formula, system, theory, remark, result
gas-phase oxidative addition CuCp + SiH4 → CuH(SiH3)Cp, -, PW6B95-D3(BJ)//ωB97X-D3(BJ), "the same calculation in ωB97M-V missed its lab check on activation energies; part of the path wasn't followed, so the barrier may be higher", "activation enthalpy ΔH‡ at 298 K relative to the separated reactants, triplet path 179.4 kJ mol⁻¹"
baddeleyite (ZrO₂), "pair made of a chlorine-on-oxygen substitution and the fluorine interstitial, charge -1, spin 1/2, on the O site with 3 Zr at a mean 2.09 Å, about C1 symmetry, nucleus: Zr with 6 O at 2.12 to 2.30 Å and 1 Cl at 2.48 Å, with the most spin", DD-PBE0 on HSE06 geometries, "hardly checked against measurements for such a metal; the orbital term is left out, and may be large; the isotropic part lacks core polarization", "b(⁹¹Zr) (axial hf coupling, A∥ = a + 2b) 11.3 MHz"